When Li2Mg2MnFe(PO4)4 in P1 is calculated with r2SCAN+U shifted to the HSE06 gap, the refractive index in the long-wavelength limit is 1.72, the optical permittivity ε_opt is 2.95, the refractive index at 589 nm is 1.75, the optical birefringence (λ → ∞) is 0.075, the refractive-index anisotropy at 589 nm is 0.090 and the constringence is 28.